We ran PBEsol on HSE06 geometries on a defect pair of an O vacancy defect and a substitutional La impurity at the Hf site in ferroelectric orthorhombic hafnium oxide (charge 0, spin 1/2, on the O site with 3 Hf at a mean 2.10 Å, about C1 symmetry, nucleus: O with 4 Hf at 2.04 to 2.25 Å, 5.47 Å from the atom with the most spin) (remark: the electron may be partly the host's own) and found that its a<sub>iso</sub>(¹⁷O) is -8.57 MHz, its anisotropic ¹⁷O hyperfine coupling constant b (A∥ = a + 2b) is -1.52 MHz, its electric quadrupole interaction constant eQV_zz/h of O-17 is -1.01 MHz and its N↑ − N↓ in the atom's Voronoi cell is 0.011 electrons. We ran HSE06 hybrid DFT on a defect pair of interstitial O and a substitutional Y impurity at the Al site in α-alumina (R-3c) (charge +1, spin 1/2, about C1 symmetry, nucleus: O with 3 Al at 1.82 to 1.95 Å and 1 Y at 2.08 Å, 2.38 Å from the atom with the most spin) and found that its a<sub>iso</sub>(¹⁷O) is -5.92 MHz, its anisotropic ¹⁷O hyperfine coupling constant b (A∥ = a + 2b) is -4.77 MHz, its electric quadrupole interaction constant eQV_zz/h of O-17 is 2.89 MHz, its asymmetry parameter η is 0.88, its N↑ − N↓ in the atom's Voronoi cell is 0.024 electrons and its s-projected spin magnetization within the atom's PAW sphere is 0.001 electrons.